DFT results

* CoAl<sub>11</sub> (P-3m1), Co-site Pt (Pt<sub>Co</sub>), 1-in-4 replacement: DFT (PBEsol) unit-cell parameter a 2.829 Å, lattice parameter c 27.06 Å, avg. dopant–NN distance (6 neighbors) 2.519 Å, per-atom volume change ΔV/V<sub>0</sub> 0.886 %